First-principles data

formula  symmetry  method  result
YAlN2  I41/amd  PET-OMat-S (machine-learned potential)  lowest optical phonon at the zone centre (negative if imaginary) -290.0 cm⁻¹
Fe₃PtCo₄  #123  MACE-MPA-0 (machine-learned potential)  elastic constant C44 135.9 GPa; Poisson's ratio (Hill average) 0.329